DFT results

NO adsorbed on Mo(110) precovered with 2.3 (Cp) per nm², 1.75 nm² cell | optB88-vdW//rev-vdW-DF2 (remark: the same calculation in rev-vdW-DF2 missed its lab check on clean surfaces; the clean surface's cell may differ in width) | change in adsorption energy from the clean surface (positive if weaker): -0.15 eV
AlN, Zn-Ca pair (Zn_Al–Ca_Al), charge -1, spin 1/2, about Cs symmetry, nucleus: Al with 4 N at 1.88 to 1.90 Å, 3.21 Å from the atom with the most spin | HSE06 (remark: the isotropic part lacks core polarization) | principal ²⁷Al hyperfine value (smallest in size): 0.30 MHz | principal ²⁷Al hyperfine value (middle in size): 0.39 MHz | principal ²⁷Al hyperfine value (largest in size): 2.25 MHz
V2N (P-31m), dissolved Mn, rich limits set by the pure elements or spontaneous vacancies, ignoring other compounds | optB86b-vdW on r²SCAN geometries (remark: not checked against measurements; this route is in doubt) | equilibrium activation energy of diffusion as an interstitial, from its most stable site (V-rich): 3.63 eV | equilibrium activation energy of diffusion as an interstitial, from its most stable site (N-rich): 5.27 eV
cubic RuSi (Pm-3m, No. 221), interstitial Ar (Ar_i) diffusion, in its equilibrium configuration Ar kicks out a host Si and occupies its site, at the rate-limiting transition state for 3D diffusion, Ar coordinated by 2 Si and 4 Ru, host Si displaced off-lattice | r2SCAN | vibrational energy ħω of Ar in the fixed host (lower of two modes across the path): 32 meV | vibrational energy ħω of Ar in the fixed host (higher of two modes across the path): 32 meV
Ga-doped antipolar orthorhombic Pbca ZrO2 with 6.25% Ga on the cation sites and 1.56% charge-compensating O vacancies on the O sites, epitaxial constraint: polar phase (111), biaxial strain -1%, orientation of lowest energy for this phase, 1 SQS, Zr30Ga2O63 | LDA (remark: not checked against measurements; the polar phase is strongly distorted) | energy relative to the polar Pca21 film: 1.3 meV per formula unit
orthorhombic TiSi2 (Fddd, No. 70), freestanding 1.24-nm-thick (010)-oriented thin film, a the smallest lattice constant and c the largest, thickness 18 atomic layers, Si outermost on each face with the cut 0.72 Å above the next Ti layer, ordered one-sided adsorption of 4.9 N atoms per square nanometer on top | PBEsol on rescaled r²SCAN geometries (remark: this method missed its lab check on elements' work functions; partly reconstructed from the ideal cut) | work function (mean of the top and bottom faces): 5.08 eV
cubic Al3Sc (Pm-3m, No. 221), random distribution of In on the Al sublattice, 25.0 defects per 100 lattice sites, i.e. 33% of the Al sublattice | r²SCAN on PBEsol geometries | rough share of the projected density of states at the Fermi level (on Sc): 55 % | rough share of the projected density of states at the Fermi level (on Al): 16 % | rough share of the projected density of states at the Fermi level (on In): 30 %
freestanding (001)-oriented monoclinic ZrO2 (P21/c) thin film with a thickness of 6 cation layers, 2×1 cell with bare faces: 1 Ti substituted for Zr, 54 Å² cell, dopant layer = outermost cation layer | r²SCAN+rVV10 (remark: not checked against measurements) | solution energy (taking up rutile TiO2 and giving off monoclinic ZrO2): -0.582 eV per Ti | change on doping in the vacuum-level step (face near the dopants minus far face): -0.09 eV
melt-quenched amorphous InGaZnO4 (quench rate 3 K/ps), Zn atom (bonded to 4 O; 3.55 Å from the defect) at an O vacancy (charge 0; the missing O was bonded to 2 In and 1 Ga; nearest metals In at 1.4 Å, In at 2.3 Å, Ga at 2.4 Å, In at 3.1 Å and Zn at 3.2 Å) | r2SCAN (remark: not checked against measurements; a learned potential made the glass; with the core hole its sign may differ) | initial-state Zn 1s binding-energy shift (relative to its element's mean in the defect-free film): -0.12 eV | initial-state Zn 1s binding-energy shift (relative to the same atom without the defect): 0.08 eV
Pca2₁ HfO2 with 6.25% Sn on the cation sites, film orientation (111), biaxial strain -2%, one Hf30Sn2O64 SQS, switching path: uniform, polar ↔ spacer layer swap | LDA (remark: not checked against measurements) | energy of the reversed state relative to the start, with the dopants left in place: 0.0 meV per formula unit | spontaneous polarization (half the charge switched along c): 59.9 μC/cm²
near-interface O vacancy with added NH, for a-Al2O3 on a-SiO2, 1.2 Å from interface 1 on the amorphous Al2O3 side | TASK (remark: one site in one model; one charge is only metastable; the glass itself may hold the carrier; the passivant doesn't stay bonded at the defect; the same calculation in HSE06 missed its lab check) | transition level above valence band of amorphous Al2O3 (+3/+2): -0.87 eV
normal Si–Si bond plus one extra H atom near the interface of SiO2 with Si0.75Ge0.25(001) pseudomorphically strained to Si, located in Si0.75Ge0.25, interface 1 at a distance of 1.5 Å | HSE06 (remark: one site in one model; the passivant doesn't stay bonded at the defect; the defect moves or rebonds away from this site; this method missed its lab check) | transition level above valence band of Si0.75Ge0.25 (+1/0): 0.05 eV | transition level above valence band of Si0.75Ge0.25 (0/-1): 0.78 eV
hexagonal IrAl3 (P6_3/mmc, No. 194), Na3As-type phase, under pure shear stress on (0001) along [-12-10] | RPBE (remark: the same calculation in r2SCAN missed its lab check; in r2SCAN an instability sets in before the peak) | ideal shear strength (first peak of the true stress): 8.40 GPa
sapphire (Al2O3), Ga-Ga pair (Ga_Al–Ga_Al), charge +1, spin 1/2, about C1 symmetry, nucleus: O with 4 Al at 1.89 to 2.08 Å, 2.42 Å from the atom with the most spin | r²SCAN on HSE06 geometries | quadrupole coupling eQVzz/h of ¹⁷O: -2.54 MHz | net spin on the atom (in its Voronoi cell): 0.247 electrons
β-Ga2O3, Zn-S pair (Zn_Ga–S_O), charge +3, at a 6-fold site of Ga and a 4-fold site of O, C1 but nearly Cs symmetry, local vibrational mode: the highest of 2 | r2SCAN | share of the mode's kinetic energy (on an O 1.58 Å from the defect's S, the higher in share of 2 such): 0.44 | share of the mode's kinetic energy (on the defect's S): 0.25 | share of the mode's kinetic energy (on an O 1.58 Å from the defect's S, the lower in share of 2 such): 0.24
Nb on Ru's site in amorphous Ru50Zr50, mean over sites | r2SCAN (remark: not checked against measurements; a learned potential made the glass; some hops differ from the host atom's; sites were chosen for an easy hop of the host's atom) | binding energy to a neighbouring Ru vacancy (positive if they attract): -0.33 eV